Si: the Si(001) surface with 1 B, 2 Cl and 3 Si added, structure 4dcfb8
functional: PBEsol
energy from the start: -2.90 eV

cesium platinum germanide (CsPt2Ge2) [I4/mmm, no. 139]
functional: r²SCAN
net moment: 0.00 μB per atom